| Crystal | Symmetry | System | Functional | Remark | Result |
|---|---|---|---|---|---|
| zircon (ZrSiO$_4$) | - | La–P defect pair (La$_\text{Zr}$–P$_\text{Si}$) | DFT (r2SCAN) | - | binding energy for (La$_\text{Zr}$-P$_\text{Si}$)$^{+}$ from La$_\text{Zr}^{0}$ + P$_\text{Si}^{+}$ (isolated defects minus complex) 0.25 eV; binding energy for (La$_\text{Zr}$-P$_\text{Si}$)$^{0}$ from La$_\text{Zr}^{-}$ + P$_\text{Si}^{+}$ (isolated defects minus complex) 0.48 eV; binding energy for (La$_\text{Zr}$-P$_\text{Si}$)$^{2-}$ from La$_\text{Zr}^{-}$ + P$_\text{Si}^{-}$ (isolated defects minus complex) 0.10 eV |
| ZnO | P63mc | Si migration by the interstitial mechanism, wurtzite, charge +4 | hybrid DFT (HSE06) | - | migration barrier in the (0 0 1) plane 2.38 eV |
| ThCr2Si2-type LaIr$_2$Si$_2$ (001) | - | top layer La, then Si and, on the other side, top layer Si, then 2 Ir | DFT (r2SCAN) | - | surface energy averaged over both terminations 1.40 J/m^2; directionally averaged mean tensile surface stress f 1.0 N/m |
| barium zirconium borate | #148 | Si replacing B | hybrid DFT (HSE06) | - | ε(0/+) − E$_v$ 3.70 eV; E$_c$ − ε(0/+) 2.36 eV; ε(−/0) − E$_v$ 4.08 eV; E$_c$ − ε(−/0) 1.97 eV |
| BaGe4O9 | P321 | F on O's site, site 6g at 0.11 0.79 0.69 | r²SCAN with HSE06 band edges | - | ε(−/+) − E$_v$ 3.88 eV; E$_c$ − ε(−/+) 1.32 eV |
| tetragonal strontium titanium oxide | - | Nb replacing Ti | hybrid DFT (HSE06) | sensitive to the host's soft mode; the perfect host can distort, which the reference lacks | total spin moment for q = +1 0 μB |
| calcium magnesium nitride | #164 | N self-interstitial | r²SCAN with HSE06 band edges | - | unpaired-spin count for q = +2 1; unpaired-spin count for q = +1 2; unpaired-spin count for q = 0 1; unpaired-spin count for q = -1 0.00; unpaired-spin count for q = -3 0.00 |
| Zr(PO$_4$)F | #15 | O on the F site, at the defect's most favorable μ limit | r²SCAN with HSE06 band edges | further charges may be stable | formation energy with the Fermi level at midgap 0.13 eV |
| Au2NbVS4 | P-6m2 | (0001) surface, ending in Au over S and Nb | DFT (r2SCAN) | - | work function φ 5.70 eV |
| Au$_3$SbS$_3$ | #161 | H interstitial, at the defect's most favorable μ limit | r²SCAN with HSE06 band edges | - | formation energy with the Fermi level at midgap 1.14 eV |
| Li2MgBr4 | Cmmm | (010) surface, ending in Br over 2 Li and, on the other side, ending in MgBr2 over Br | DFT (r2SCAN) | - | surface energy averaged over both terminations 0.18 J/m^2; occupied surface-state level above the bulk VBM 0.18 eV; offset of the empty surface band minimum below the bulk CBM 0.12 eV; directionally averaged mean tensile surface stress f 0.4 N/m |
| cubic yttrium(III) oxide | #206 | Al–Si defect pair (Al$_\text{Y}$–Si$_\text{Y}$) | PBE0 | - | binding energy for (Al$_\text{Y}$-Si$_\text{Y}$)$^{2+}$ from Al$_\text{Y}^{+}$ + Si$_\text{Y}^{+}$ (isolated defects minus complex) 0.83 eV; binding energy for (Al$_\text{Y}$-Si$_\text{Y}$)$^{+}$ from Al$_\text{Y}^{0}$ + Si$_\text{Y}^{+}$ (isolated defects minus complex) 0.70 eV; binding energy for (Al$_\text{Y}$-Si$_\text{Y}$)$^{-}$ from Al$_\text{Y}^{0}$ + Si$_\text{Y}^{-}$ (isolated defects minus complex) 0.46 eV |
| Ba$_{0.5}$Sr$_{1.5}$ZnWO$_6$ | #225 | random-alloy phase | DFT (r2SCAN) | The cell didn't keep the structure that is given, since the atoms of one kind of site moved 0.25 Å together, so its values are those of a distorted form | volume 12.7 Å3/atom |
| CsNbB$_2$O$_6$ | #31 | Ti replacing Nb | hybrid DFT (HSE06) | further charges may be stable | ε(+/2+) − E$_v$ 0.71 eV; E$_c$ − ε(+/2+) 4.11 eV; ε(−/+) − E$_v$ 1.54 eV; E$_c$ − ε(−/+) 3.27 eV |
| AgCuIn$_2$Se$_4$ (101) | #121 | top layer a half layer of Cu, then Se | r²SCAN+rVV10 | - | surface relaxation Δz of the outer Cu atoms (relative to the slab center, outward positive) -1.10 Å |
| Gd$_2$B$_4$O$_9$ (10$\bar{1}$) | #2 | top layer BO, then O | DFT (r2SCAN) | - | specific surface energy 0.83 J/m^2 |
| sapphire (aluminium oxide) | - | C–Ge defect pair (C$_\text{Al}$–Ge$_\text{Al}$) | hybrid DFT (HSE06) | - | binding energy for Fermi energy at the valence band edge (isolated defects minus complex) -0.39 eV; binding energy for Fermi energy at mid-gap (isolated defects minus complex) 0.47 eV; binding energy for neutral pair from neutral constituents (isolated defects minus complex) 2.00 eV |
| La3V2N6 | I4/mmm | dilute Al solute | DFT (r2SCAN) | it replaces V | enthalpy of solution at saturation 0.52 eV; volume change 0.7 Å³ per solute atom |
| α-gallium(III) nitride | - | C–Ge defect pair (C$_\text{Ga}$–Ge$_\text{Ga}$) | DFT (r2SCAN) | - | ε(+/2+) − E$_v$ 1.95 eV |
| Co$_3$Se$_4$O$_{10}$Cl$_2$ (010) | #12 | top layer CoCl$_2$, then 3 O, from the bulk band edges | r²SCAN+U | - | electron affinity 3.96 eV |
| monoclinic HfO2 | P21/c | F on O's site next to Sc on Hf's site | DFT (r2SCAN) | - | minimum energy found with respect to the nearest pair for charge 0 and defect–defect distance 3.57 Å 0.32 eV; minimum energy found with respect to the nearest pair for charge 0 and defect–defect distance 3.73 Å 0.36 eV; minimum energy found with respect to the nearest pair for charge 0 and defect–defect distance 3.92 Å 0.34 eV; minimum energy found with respect to the nearest pair for charge 0 and defect–defect distance 4.28 Å 0.34 eV; minimum energy found with respect to the nearest pair for charge 0 and defect–defect distance 4.52 Å 0.33 eV; minimum energy found with respect to the nearest pair for charge 0 and defect–defect distance 4.77 Å 0.34 eV |
| ErIrGe2 | Immm | (103) surface, ending in ErGe2 over 2 Ge | DFT (r2SCAN) | - | isotropic surface stress f (tensile positive) 1.9 N/m |
| ErAsTe (101) | #62 | top layer ErTe, then Te | DFT (r2SCAN) | - | surface relaxation Δz of the outer Er atoms (relative to the slab center, outward positive) -0.38 Å; surface relaxation Δz of the outer Te atoms (relative to the slab center, outward positive) 0.13 Å |
| Cu$_2$SiS$_3$ (010) | #36 | top layer Cu$_2$SiS$_3$, then Cu$_2$SiS$_3$ | DFT (r2SCAN) | - | calculated E$_g$,surf 1.34 eV |
| Zr$_3$TaC$_4$ | #221 | - | DFT (r2SCAN) | - | E$_f$ -0.93 eV atom⁻¹ |
| Sr2PdO3 | Immm | neutral O vacancy, site 2d at 0.5 0 0.5, O-rich | DFT (r2SCAN) | - | ΔE$_f$ 3.11 eV |
| rutile germanium oxide | #136 | N–N defect pair (N$_\text{O}$–N$_\text{O}$) | hybrid DFT (HSE06) | the host may rearrange around N_O–N_O(+4); N_O(+5) can rearrange into a lower defect; N_O(+5) may not be converged; the host may rearrange around N_O(+5) | binding energy for Fermi energy at the valence band edge (isolated defects minus complex) 1.02 eV |
| NiCr$_2$S$_4$ (30$\bar{1}$) | #12 | top layer 2 S, then NiCr$_2$, from the bulk band edges | DFT (r2SCAN) | - | electron affinity 5.29 eV |
| SmOs$_2$ (0001) | #194 | top layer Sm, then 3 Os | DFT (r2SCAN) | - | work function φ 1.77 eV |
| AgScP$_2$S$_6$ | #163 | N replacing S | r²SCAN+rVV10 with HSE06 band edges | further charges may be stable | ε(−/0) − E$_v$ 0.87 eV; E$_c$ − ε(−/0) 2.09 eV |
| Ba$_2$InGaO$_5$ | #74 | La replacing Ba | hybrid DFT (HSE06) | further charges may be stable | ε(0/+) − E$_v$ 2.89 eV; E$_c$ − ε(0/+) 0.01 eV |
| alpha-iron tetraphosphide | - | P monovacancy, Wyck. 4e, frac. coords [0.35, 0.11, 0.15] | r²SCAN with HSE06 band edges | further charges may be stable | FWHM at room temperature of the luminescence from hole capture by a centre of charge -1 0.19 eV |